[TASK on r2SCAN geometries] Ge (Fd-3m) with In on 3.12% of the Ge sites (1.4×10²¹ cm⁻³), periodic array of neutral dopants, at the undoped r2SCAN lattice, no spin-orbit coupling, conduction band edge taken at L (remark: not checked against measurements): zone-folding-corrected Fermi velocity ratio v_F(doped)/v_F(undoped band) = 0.99, retained spectral weight (unfolded band, Fermi surface) = 80 %, In character of the band at the Fermi surface = 7.4 %, projected weight of the undoped band on the atom to be replaced, at the Fermi surface = 3.1 %
[DFT-PBEsol] Pd vacancy on the Pd/Si-terminated (11-21) surface of Fe2P-type Pd2Si, most stable of the surface-atom displacements tried in the original surface cell (remark: the same calculation in r2SCAN missed its lab check on pure metals' adatoms; the crystal distorts easily, so it may depend on the cell; the path runs obliquely to this direction): activation energy for migration along [11-2] = 1.22 eV, activation energy Q for [11-2] diffusion, formation plus migration, at exact stoichiometry and 300 °C = 1.93 eV, barrier height for migration crosswise to [11-2] = 1.22 eV, Q_⊥ (E_f + E_m) for diffusion perpendicular to [11-2], stoichiometric crystal at 300 °C = 1.93 eV
[HSE06 (partly with r2SCAN force constants) + T-matrix and Boltzmann transport] aluminum nitride, vacant N lattice site, +1 charge state, 1 × 10²⁰ defects per cm³, excluding scattering by free carriers, isotropic average (remark: the same calculation in r2SCAN missed its lab check on dopants that give free carriers; the defect's scattering is probably a little low; a lower structure may have been missed; this charge state may not be the stable one): lattice thermal conductivity at 300 K with a boundary scattering length of 20 nm = 29.0 W/m-K, lattice thermal conductivity at 300 K with a boundary scattering length of 100 nm = 60.2 W/m-K, lattice thermal conductivity at 300 K with a boundary scattering length of 1000 nm = 109 W/m-K
[r2SCAN + Boltzmann transport] hcp ruthenium (0001) surface with 7.9 nitrogen atoms per square nanometer, deposited at random sites and annealed, mean of 2 realizations, slab cross-section 101 Å² (remark: this method missed its lab check): diffuse scattering fraction 1 - p (0 for specular scattering) = 0.794, surface-scattering contribution to the resistivity–thickness product per surface, thick-film limit = 5.68 μΩ cm nm
[DFT-PBEsol] Ag6 cluster adsorbed on the bare theta-TaN(0001) surface with Ta termination, best structure from the search, no reaction with the substrate (remark: the same calculation in r2SCAN+rVV10 missed its lab check): energy gain per atom on clustering of isolated adatoms (positive if clustering is favorable) = 0.09 eV, adatom detachment energy (one atom, final state an isolated adatom) = 0.11 eV, energy per metal atom referenced to the bulk phase of the metal = -0.40 eV, cohesive energy per atom of the adsorbed cluster, including its bonding to the surface, vs. free atoms (positive = bound) = 3.49 eV, energy required to break up into separate 4- and 2-atom clusters on the surface = 0.21 eV, energy required to break up into separate 3- and 3-atom clusters on the surface = 0.20 eV
[r2SCAN+rVV10] wurtzite ZnO (10-10) slab model (space group P63mc, 6 cation layers, no substrate), 2×1 cell, with 2 × (O replaced by 2 F) on each face per 34 Å² cell (remark: not checked against measurements): avg. bond length (cation layer no. 1 from the surface, top/bottom avg.) = 1.962 Å, avg. bond length (cation layer no. 2 from the surface, top/bottom avg.) = 1.967 Å, avg. bond length (cation layer no. 3 from the surface, top/bottom avg.) = 1.970 Å
[ωB97X-D3(BJ)] gas-phase proton-transfer reaction AlH(CH3)2 + N2H4 → AlH(NH2NH)(CH3) + CH4: ΔS of reaction at 1 bar and 298 K = -37.2 J/(mol K), ΔZPVE from reactants to products = 0.1 kJ/mol
[ωB97X-D3(BJ)] activated complex through which BCl3 and SiH(CH3)3 exchange ligands in the gas phase to form BHCl2 and SiCl(CH3)3, singlet pathway: r(B–Cl) for the bond being broken = 1.90 Å, order of the breaking boron-chlorine bond from Mayer analysis = 0.88, r(Si–H) for the bond being broken = 1.79 Å, order of the breaking silicon-hydrogen bond from Mayer analysis = 0.36, B-H distance (forming bond) = 1.24 Å, Mayer bond order of the forming B-H bond = 0.59
[r2SCAN with HSE06 band edges] 4H-silicon carbide, Cr_Si defect, substitutional site 2b, coordination number 4 with C ligands, mean bond length at the site 1.89 Å (remark: a charge may not be stable; this method missed its lab check): most positive stable charge = 2 e
[RPBE//r2SCAN+rVV10] unpassivated W(110) surface, reaction MoCl4* → MoCl3* + Cl* (further dissociation; following MoCl5 → MoCl4* + Cl*; the grafted Mo is bonded to four W of the surface), lateral cell area of 1.13 nm² (remark: not checked against measurements): E_rxn to the product, at the best site located = -0.12 eV
[PBE0-D3(BJ) on r2SCAN+rVV10 geometries] low-density amorphous form of SiO2, one CO molecule, diffusion bottleneck of a single cell, in an Si9O9 ring, centered 2.88 Å from the closest atom of the guest-free glass, closest contact d(C–O) = 2.85 Å (remark: not checked against measurements; the glass is a bond-switching model): permeation energy barrier ΔE_perm (top of the easiest pathway through the glass, with the free gas as zero) = -0.11 eV, percolation barrier for diffusion through the glass, measured from the deepest site = 0.22 eV
[DFT-r2SCAN] amorphous oxide of In and Zn in the atomic ratio 1:2, Zn atom (bonded to 4 O; 2.51 Å from the defect) at an O vacancy holding two H (charge +2; as one H on metal and a hydroxyl; the missing O was bonded to 2 In and 2 Zn; nearest metals Zn at 1.9 Å, In at 2.0 Å, In at 2.3 Å, Zn at 3.0 Å and Zn at 3.5 Å) (remark: not checked against measurements; a learned potential made the glass; without the cell's charged background, about 0.2 eV higher per unit of positive charge; with the core hole its sign may differ): initial-state Zn 1s core-level shift (CLS) from the mean Zn binding energy in the defect-free film = 0.10 eV, Zn 1s binding energy shift in the initial-state approximation, relative to the same atom without the defect = 0.28 eV
[r2SCAN+rVV10] Ni_3 on monolayer h-BN, best structure from the search, no reaction with the substrate (remark: this method missed its lab check): energy gain per atom on clustering of isolated adatoms (positive if clustering is favorable) = 1.48 eV, adatom detachment energy (one atom, final state an isolated adatom) = 2.41 eV, energy per metal atom referenced to the bulk phase of the metal = 2.71 eV, cohesive energy per atom of the adsorbed cluster, including its bonding to the surface, vs. free atoms (positive = bound) = 2.14 eV
[binary-encounter-Bethe (BEB) theory on Hartree-Fock orbitals with an ωB97M-V threshold] gaseous SF2, name: sulfur difluoride: total electron-impact ionization cross section at the peak = 4.86 Å²
[PBE0-D3(BJ)] the gas-phase reaction B(OtBu)3 + H2O → B(OH)(OtBu)2 + tBuOH: magnitude of the imaginary frequency at the transition state = 1209 cm-1, interatomic distance between oxygen and hydrogen in the transition state, for the bond that breaks = 1.225 Å, interatomic distance between boron and oxygen in the transition state, for the bond that breaks = 1.570 Å, interatomic distance between oxygen and hydrogen in the transition state, for the bond that forms = 1.198 Å, interatomic distance between boron and oxygen in the transition state, for the bond that forms = 1.623 Å
[DFT-HSE06] m-zirconia, Mo_Zr defect, net spin moment: 1 μB for charge +1, 2 μB for charge 0 (remark: such values missed their lab check): Franck–Condon energy E_FC in final charge state +1, from the ground-state geometry of initial charge state 0 = 0.99 eV, Huang–Rhys factor for lattice relaxation after the charge-state change 0 → +1, evaluated in charge state +1 = 18, accepting-mode phonon energy ħΩ for charge state +1, along the +1/0 configuration coordinate = 47 meV, Franck–Condon energy E_FC in final charge state 0, from the ground-state geometry of initial charge state +1 = 1.06 eV, Huang–Rhys factor for lattice relaxation after the charge-state change +1 → 0, evaluated in charge state 0 = 21, accepting-mode phonon energy ħΩ for charge state 0, along the +1/0 configuration coordinate = 45 meV
[ωB97M-V with measured sublimation enthalpies] reaction Rh(acac)(cod)(g) + 25/2 H2(g) → Rh(s) + 2 CO(g) + 11 CH4(g), acac: acetylacetonate, cod: 1,5-cyclooctadiene (remark: this method missed its lab check): ΔH_r at 298 K = -8.69 eV
[HSE06-D3(BJ)//r2SCAN+rVV10] Si0.5Ge0.5(100)-(2×1) with one H per dimer atom, etch step (*Ge)(*GeH)(*Si)SiH + H2O(g) → (*Ge)(*Si)SiH(OH) + *GeH2 (H2O breaking the Si-Ge dimer bond), Si site with initial d(Si–H) = 1.49 Å, d(Si–Si) = 2.36 Å, d(Si–Ge) = 2.40, 2.45 Å, 1.22 nm² supercell (remark: r2SCAN+rVV10 missed its lab check on barriers; one random arrangement of the alloy): E(TS) − E(adsorbed state) = 1.16 eV, TS energy relative to separated reactants = 1.00 eV, activation energy of the reverse reaction = 1.62 eV, overall barrier (largest rise from any state to a later one) = 1.16 eV
[ωB97M-V//ωB97X-D3(BJ)] formation of the InH(NiPr2)⁺/H⁻ ion pair in electron collisions with free InH2(NiPr2) molecules (remark: not checked against measurements): thermochemical threshold E_th(0 K) = 8.13 eV
[r2SCAN+rVV10] free-standing (011) slab of monoclinic (P21/c) Hf0.5Zr0.5O2 with 8 cation layers, layered Hf/Zr ordering, 2 adsorbed H2O per face, 38 Å² surface cell (remark: not checked against measurements; sensitive to the arrangement of H; the k-mesh can miss a band edge): EA (bulk band edge, higher-vacuum-level surface) = 2.56 eV, depth of the bulk conduction band minimum below vacuum on the lower-vacuum-level side = 2.44 eV
[one-shot HSE06 on r2SCAN+rVV10 orbitals and geometries] free-standing (001) slab of monoclinic (P21/c) HfO2 with 6 cation layers, NH3 uptake: 2 per 26 Å² per face (remark: not checked against measurements): γ_surf (mean of both faces, relative to the crystal and free NH3 at 0 K) = 0.52 J/m², relative energy (references: bulk monoclinic P21/c and free NH3, 0 K) = 142.2 meV per cation, E_ads per NH3 on the clean slab (negative if exothermic) = -0.904 eV
[DFT-r2SCAN] amorphous multicomponent oxide with In, Ga and Zn cations in a mole ratio of 4:2:3, Ga atom (bonded to 4 O; 3.68 Å from the defect) at an O vacancy (charge +2; the missing O was bonded to 2 In and 1 Ga; nearest metals In at 2.3 Å, In at 2.3 Å, Ga at 2.4 Å, Zn at 2.6 Å and Zn at 3.4 Å) (remark: not checked against measurements; a learned potential made the glass; without the cell's charged background, about 0.2 eV higher per unit of positive charge; with the core hole its sign may differ): initial-state Ga 1s core-level shift (CLS) from the mean Ga binding energy in the defect-free film = 0.29 eV, Ga 1s binding energy shift in the initial-state approximation, relative to the same atom without the defect = 0.10 eV
[CCSD(T)//ωB97X-D3(BJ)] gas-phase dissociative electron attachment e⁻ + ReO2Me → ReO2⁻ + CH3 (remark: not checked against measurements; some of this molecule's thresholds have a large triples correction): thermochemical threshold E_th(0 K) = 0.92 eV
[PBE0-D3(BJ) on r2SCAN+rVV10 geometries] OSG network (SiCOH) of composition Si32C16O48H32 whose bridging units are 25% CH2, reaction Si-O + H2 → Si-H + H-O of one molecule with one Si-O bond, one site picked for a low-lying TS, d(Si–O) = 1.63 Å, ∠Si–O–Si = 127°, attacked Si bound to 3 O + 1 C, leaving O to 2 Si (remark: the glass is a bond-switching model; the highest of 2 saddles): computed transition-state band gap at Γ = 6.77 eV